Simulation summary

With HSE06+SOC, we obtain for PbCl2-type ThS2 [Pnma, orthorhombic] a S_undoped(900 K) of -132 uV/K. With r2SCAN+SOC, we obtain for ordered Ge0.1875Si0.8125 [P1, triclinic] (remark: The undoped crystal's own electrons and holes change the coefficient by 10 μV/K or more up to 10¹⁹ per cm³ at 900 K, and the second set's often at heavier doping and lower temperature too. Those values hang on the gap, and on giving electrons and holes the same relaxation time. r2SCAN usually makes a gap too narrow. HSE06 gives these bands a gap of 1.06 eV) a Seebeck coefficient α (undoped, direction of maximum σ, T = 600 K) of -45 uV/K, a Seebeck coefficient α (undoped, direction of maximum σ, T = 900 K) of -15 uV/K, a Seebeck coeff. (intrinsic, 2nd most conductive direction, 600 K) of -45 uV/K, a Seebeck coeff. (intrinsic, 2nd most conductive direction, 900 K) of -7 uV/K, an undoped Seebeck coefficient along the third-best conducting direction at 600 K of -56 uV/K and an undoped Seebeck coefficient along the third-best conducting direction at 900 K of -18 uV/K.